Calculated properties

| Formula | Symmetry | System | Functional | Remark | Result |
|---|---|---|---|---|---|
| amorphous InGaZnO4 (cooled at 3 K/ps) | - | O atom (bonded to 2 In, 1 Ga and 1 Zn; to 1 In, 1 Ga and 1 Zn without the defect; 2.89 Å from the defect) at an O vacancy holding two H (charge 0; as two H on metals; the missing O was bonded to 1 In, 1 Ga and 1 Zn; nearest metals Zn at 2.1 Å, In at 2.1 Å, Zn at 2.7 Å, Ga at 3.0 Å and Ga at 3.1 Å) | DFT (r2SCAN) | such values missed their lab check; a learned potential made the glass | ¹⁷O quadrupole coupling C_Q (eQV_zz/h) -2.31 MHz; electric-field-gradient (EFG) asymmetry η 0.51 |
| bare (001)-oriented monoclinic HfO2 surface | - | ordered monolayer of the sulfonic acid C8H18O3S (R-SO3H → RSO3* + H*, R = octyl, H* on a surface anion), 3.79 molecules per nm², 1 per cell | optB88-vdW on rev-vdW-DF2 geometries | not checked against measurements | average reaction energy per adsorbate (uncoated surface and gas as reference, negative = favourable) -3.85 eV |
| In2O3 (bixbyite), (111) surface, no adsorbates | - | reaction InCl3(NH3)* + 3 H* (on O) → In vacancy holding 3 H + InCl3(NH3)(g) at a top In atom (originally bonded to 5 O), 1.78 nm² cell | RPBE//r2SCAN+rVV10 | not checked against measurements; a state may be metastable; the last uptake includes an O atom's return to its site | E_des(etch product) 1.13 eV |
| amorphous Al2O3 film surface with an areal OH density of 7.2/nm² | - | reaction SiH4 → SiH3* + H*, 1.11 nm² cell, gas at 10 Pa | transition-state theory on ωB97M-V//r2SCAN+rVV10 | r2SCAN+rVV10 missed its lab check on sticking probabilities; includes a surface proton's move; one patch of a glass that a learned potential made; the slab has a lower form; with estimated vibrations | log10 k_fwd (k_fwd in s⁻¹, adsorbed reactant) at 250 °C -0.1 |
| the gas-phase protolysis RhCl(CO)2 + N2H4 → Rh(NH2NH)(CO)2 + HCl | - | - | transition-state theory with Eckart tunneling on ωB97M-V//ωB97X-D3(BJ) | this method missed its lab check on rates; overstated, as the saddle lies below the reactants; the pair may be trapped as a complex | log10 k at 100 °C (high-pressure limit, k in cm³ molecule⁻¹ s⁻¹) -10.3; log10 k at 200 °C (high-pressure limit, k in cm³ molecule⁻¹ s⁻¹) -10.6; log10 k at 300 °C (high-pressure limit, k in cm³ molecule⁻¹ s⁻¹) -11.3; log10 k at 400 °C (high-pressure limit, k in cm³ molecule⁻¹ s⁻¹) -11.9 |
| α-quartz silica | - | B-on-Si substitution next to H in an interstitial position, charge -1, spin 1/2, about C1 symmetry, nucleus: O with 1 B at 1.47 Å and 1 Si at 1.58 Å, 2.35 Å from the atom with the most spin | r2SCAN on HSE06 geometries | this charge is never the stable one | electric quadrupole interaction constant eQV_zz/h of O-17 -6.00 MHz; Voronoi spin population of the atom 0.034 electrons |
| Pca2₁ ZrO2 with Ce on 12.5% of cation sites, the dopants filling neighbouring cation planes one after another along a | - | stress-free, Zr28Ce4O64 cell, uniform polarization reversal through the tetragonal structure | HSE06 on r2SCAN+rVV10 geometries | not checked against measurements | energy barrier for polarization reversal 23.7 meV per formula unit |
| Ru(0001) (clean surface) | - | C atom (bonded to 3 H and C) of intact adsorbed BuSH, coverage 0.99 per nm² | PBEsol ΔSCF on r2SCAN+rVV10 geometries | its lab check passed, but had no case like this; at best metastable, as a reacted form is lower; the hole is probably overscreened in this small cell | C 1s core-level binding energy relative to E_F (calibrated against one experimental peak) 284.66 eV |
| fluorinated (10-10)-oriented wurtzite ZnO, fluorine areal density 11.9×10¹⁴ cm⁻² | - | reaction Zn* + 2 F* + CF3COOH(g) → Zn vacancy + ZnF(CF3COO)(g) + HF(g) at a top Zn atom (originally bonded to 4 F and 1 O), 1.34 nm² cell | HSE06-D3(BJ)//r2SCAN+rVV10 | r2SCAN+rVV10 missed its lab check on which materials etch; the surface is metastable, as it has a lower form | overall ΔE per removed atom 2.46 eV |
| an O vacancy with added H near the interface of amorphous SiO2 on amorphous InGaZnO4 (model 2) | - | 0.5 Å into the amorphous SiO2 from interface 2 | DFT (r2SCAN) | one site in one model; includes a wider rearrangement of the stack; not checked against measurements | hydrogen binding energy with respect to interstitial H 5.0 Å into amorphous SiO2 (positive = bound), Fermi level at the conduction-band minimum of amorphous InGaZnO4 1.12 eV |
| splitting of surface-bound N2H4 into 2 surface-bound NH2 fragments on the (110) face of molybdenum already carrying 7.1 NH per square nanometer | - | 1.12 nm² cell | harmonic transition-state theory on RPBE//rev-vdW-DF2 | the layer has a lower arrangement that the search missed; the search may have missed a lower arrangement of the layer | log10(k_f/s⁻¹) at 200 °C 11.2; log10(k_f/s⁻¹) at 300 °C 11.6; log10(k_f/s⁻¹) at 400 °C 11.9; log10 of the reverse rate constant in s⁻¹ at 300 °C, per site at unit coverages -12.9 |
| gaseous InMe2(dmae) | - | name: (2-dimethylaminoethoxo)dimethylindium | r2SCAN-D4//ωB97X-D3(BJ) | not checked against measurements; the ion is at best metastable; a dipole-bound anion wouldn't show in this basis | AEA (anion rearranges) 0.01 eV |
| a rearranged form of bare β-Ga2O3(010), after adsorbing 2.9 HCl per nm² | - | 1.37 nm² cell | r2SCAN+rVV10 | - | mean QTAIM (Bader) atomic charge of added H bonded to 1 O 0.62 e; mean H-O bond length for added hydrogen bonded to 1 O 0.964 Å |
| Al at the Σ17 (410)[001] symmetric tilt grain boundary in fcc Cu | - | substituting for Cu, 1.26 solute atoms per nm² | PBEsol + Landauer transport | the same calculation in r2SCAN missed its lab check on pure metals' clean boundaries; may not be converged | solute-induced increase in specific grain boundary resistance -0.008 fΩ m²; RA 0.120 fΩ m²; ⟨R⟩, average electron reflection probability 12.0 %; Landauer conductance per unit area 1.002 ×10¹⁵ S/m² |
| diamond-cubic Ge | Fd-3m | W migration by the interstitial mechanism, path: the lowest for long-range travel, charge 0 | hybrid DFT (HSE06) | a change of spin could lower the barrier | diffusion barrier 0.65 eV |
| otherwise chlorine-terminated Si(001) 2x1 surface with rebonded SB-type steps | - | reaction CH3* + H* → CH4(g) (recombinative desorption) at two neighbouring rebonded atoms at a step's foot (Si-CH3 and Si-H), 4.73 nm² cell | transition-state theory on r2SCAN+rVV10 | this method missed its lab check on barriers; a state with two lone dangling bonds may have a lower, spin-polarized form | log10[k(400 °C)/s⁻¹] -8.6; log10[k(600 °C)/s⁻¹] -3.6; log10[k(800 °C)/s⁻¹] -0.4; log10[k(1000 °C)/s⁻¹] 1.8 |